At the r2SCAN+rVV10 level, P_{O} in pyrite-type lead(IV) oxide (1 in 16) shows a substitution energy of 2.20 eV.

At the PET-MAD-S 1.6 (machine-learned potential) level, Ta_{Nb} (site 3 of 6) in Nb3S5 (space group P1) (1 in 12) shows a substitution energy of 0.18 eV.

According to rev-vdW-DF2, Hf_{Zr} (next to 4 Al, 4 Pd and 4 Zr) in Zr3Pd2Al (space group P4/mmm) (1 in 12) (remark: doubtful: it includes the strain energy of another functional's geometry) has a substitution energy of 0.11 eV.

At the DFT-HSE06 level, Ni_{Pt} (next to 12 Pt) in Pt7Sn (space group Fm-3m) (1 in 28) (remark: doubtful) shows a substitution energy of -0.70 eV.

At the MACE-MPA-0 (machine-learned potential) level, Zn substituting for Cu in TiCoCuAl (space group F-43m) (1 in 8) shows a substitution energy of 0.26 eV.

According to PET-OMAD-S (machine-learned potential), Bi_{As} in Cu3AsSSe3 (space group Cm) (1 in 4) has a substitution energy of -0.07 eV.

According to MACE-MPA-0 (machine-learned potential), Mo substituting for Al in AlN (space group F-43m) (1 in 16) has a substitution energy of 4.53 eV.

At the DFT-PBEsol level, Ti_{Mo} in wolframite-type nickel molybdate (1 in 8) (remark: not the ground state) shows a substitution energy of -1.32 eV.